## underdense amorphous InGaZnO₄ of density 5.53 g/cm³, O atom (bonded to 2 Ga and 1 Zn; 2.65 Å from the defect) at an O vacancy (charge 0; the missing O was bonded to 2 In and 1 Ga; nearest metals Ga at 1.2 Å, In at 1.8 Å, In at 2.6 Å, Ga at 3.3 Å and Zn at 3.6 Å)
LAK on r2SCAN geometries results
remark: such values missed their lab check; a learned potential made the glass
¹⁷O QCC (C_Q): 4.86 MHz